La4CuO7 (C2/m); PBEsol+DMFT; largest screened d-shell local moment in the paramagnetic phase: 0.097 Bohr magnetons; highest instantaneous on-site magnetic moment of the d electrons: 0.745 Bohr magnetons
Ir4Ru (I4/m, tetragonal); PBEsol+DMFT; largest screened d-shell local moment in the paramagnetic phase: 0.109 Bohr magnetons; highest instantaneous on-site magnetic moment of the d electrons: 1.564 Bohr magnetons; mass enhancement factor: 1.048
RhNi7 (Fm-3m); PBEsol+DMFT; largest screened d-shell local moment in the paramagnetic phase: 0.402 Bohr magnetons; highest instantaneous on-site magnetic moment of the d electrons: 1.229 Bohr magnetons
Mn3TeO8 (C2/m), neutral O vacancy (site 2 of 3), 36-atom cell; PBEsol+DMFT (remark: not the ground state); largest screened d-shell local moment in the paramagnetic phase: 3.898 Bohr magnetons; highest instantaneous on-site magnetic moment of the d electrons: 3.986 Bohr magnetons
ordered CrSn1.5Si0.5 (C2, monoclinic); PBEsol+DMFT (remark: not the ground state); largest screened d-shell local moment in the paramagnetic phase: 2.580 Bohr magnetons; highest instantaneous on-site magnetic moment of the d electrons: 3.105 Bohr magnetons
Mg8CuAuO10 (P4/m, tetragonal); PBEsol+DMFT; largest screened d-shell local moment in the paramagnetic phase: 0.000 Bohr magnetons; highest instantaneous on-site magnetic moment of the d electrons: 0.062 Bohr magnetons; mass enhancement factor: 1.000
Ta2CrSe4Te2 (P3m1), Cl substituting for Se (site 4 of 4), 25% Cl; PBEsol+DMFT (remark: not the ground state); largest screened d-shell local moment in the paramagnetic phase: 1.108 Bohr magnetons; highest instantaneous on-site magnetic moment of the d electrons: 2.457 Bohr magnetons
LiFeC2O6 (R-3); PBEsol+DMFT (remark: not the ground state); largest screened d-shell local moment in the paramagnetic phase: 4.725 Bohr magnetons; highest instantaneous on-site magnetic moment of the d electrons: 4.750 Bohr magnetons
BaInVF6 (P3m1, trigonal); PBEsol+DMFT; largest screened d-shell local moment in the paramagnetic phase: 1.963 Bohr magnetons; highest instantaneous on-site magnetic moment of the d electrons: 2.081 Bohr magnetons
Ta5Sn, thin film exposing the (010) face, about 14 Å thick ({110} on the underlying cubic axes), with Nb for the outermost Ta; PBEsol+DMFT; largest screened d-shell local moment in the paramagnetic phase: 0.197 Bohr magnetons; highest instantaneous on-site magnetic moment of the d electrons: 1.792 Bohr magnetons; mass enhancement factor: 1.081
Co5NiAg2 (Cm), neutral Co vacancy (site 1 of 5), 24-atom cell; PBEsol+DMFT; largest screened d-shell local moment in the paramagnetic phase: 1.353 Bohr magnetons; highest instantaneous on-site magnetic moment of the d electrons: 1.776 Bohr magnetons
CaCu3O4 (Pm-3n, cubic), neutral V(Ca), 32-atom cell; PBEsol+DMFT; largest screened d-shell local moment in the paramagnetic phase: 0.549 Bohr magnetons; highest instantaneous on-site magnetic moment of the d electrons: 0.903 Bohr magnetons
TaTi2O6(001) surface (P4_2/mnm, tetragonal), 13.4 Å film; PBEsol+DMFT; largest screened d-shell local moment in the paramagnetic phase: 0.870 Bohr magnetons; highest instantaneous on-site magnetic moment of the d electrons: 1.369 Bohr magnetons
Ni3Cu (P4/mmm, tetragonal); PBEsol+DMFT; largest screened d-shell local moment in the paramagnetic phase: 0.306 Bohr magnetons; highest instantaneous on-site magnetic moment of the d electrons: 1.024 Bohr magnetons
CoPTe(100) surface (Pmn2_1, orthorhombic), 7.2 Å film; PBEsol+DMFT; largest screened d-shell local moment in the paramagnetic phase: 0.275 Bohr magnetons; highest instantaneous on-site magnetic moment of the d electrons: 1.382 Bohr magnetons; mass enhancement factor: 1.356
ScMnAlS4 (Imma), neutral Sc-on-Mn antisite, 28-atom cell; PBEsol+DMFT; largest screened d-shell local moment in the paramagnetic phase: 4.753 Bohr magnetons; highest instantaneous on-site magnetic moment of the d electrons: 4.779 Bohr magnetons
Sr2MnO3F (P4/nmm), (100) surface, 7.6 Å film; PBEsol+DMFT (remark: not the ground state); largest screened d-shell local moment in the paramagnetic phase: 3.885 Bohr magnetons; highest instantaneous on-site magnetic moment of the d electrons: 3.975 Bohr magnetons
PdPbF6 (R-3m, rhombohedral), neutral H(i), 32-atom cell; PBEsol+DMFT; largest screened d-shell local moment in the paramagnetic phase: 0.886 Bohr magnetons; highest instantaneous on-site magnetic moment of the d electrons: 1.171 Bohr magnetons
PdNi4(100) surface (C2/m, monoclinic), 10.8 Å film; PBEsol+DMFT; largest screened d-shell local moment in the paramagnetic phase: 0.777 Bohr magnetons; highest instantaneous on-site magnetic moment of the d electrons: 1.046 Bohr magnetons; mass enhancement factor: 2.898
Ni7Cu2 (P-62m, hexagonal), neutral Ni(Cu), 27-atom cell; PBEsol+DMFT; largest screened d-shell local moment in the paramagnetic phase: 0.337 Bohr magnetons; highest instantaneous on-site magnetic moment of the d electrons: 1.036 Bohr magnetons
Cr3Si-type Nb3Pt, Ni(Pt), 25% Ni; PBEsol+DMFT; largest screened d-shell local moment in the paramagnetic phase: 0.149 Bohr magnetons; highest instantaneous on-site magnetic moment of the d electrons: 1.739 Bohr magnetons
Cs3FeBr5 (I4/mcm), Cl substituting for Br (next to 1 Fe), 1 in 20; PBEsol+DMFT; largest screened d-shell local moment in the paramagnetic phase: 3.871 Bohr magnetons; highest instantaneous on-site magnetic moment of the d electrons: 3.888 Bohr magnetons
HfIrCoAl (F-43m, cubic); PBEsol+DMFT; largest screened d-shell local moment in the paramagnetic phase: 0.713 Bohr magnetons; highest instantaneous on-site magnetic moment of the d electrons: 1.517 Bohr magnetons
Heusler FeCo2Ge (Fm-3m, cubic), Pd(Fe), 1 in 8; PBEsol+DMFT; largest screened d-shell local moment in the paramagnetic phase: 2.582 Bohr magnetons; highest instantaneous on-site magnetic moment of the d electrons: 2.768 Bohr magnetons